First-principles data

[r2SCAN] In2Ir2Sr (I4/mmm): V/N = 22.5 Å^3/atom
[LDA] AgP2VS6, Sb substituting for P in a sheet, 1 in 4 (remark: not the ground state; doubtful): work function = 5.66 eV
[PBEsol] CuMgP (P4/nmm): Hill shear modulus = 48.50 GPa, VRH Young's modulus = 125.3 GPa, C11 = 187.0 GPa, C12 = 28.45 GPa, C13 = 75.91 GPa
[PBEsol] Si3Te4 (C2/m): computed band gap E_g = 0.00 eV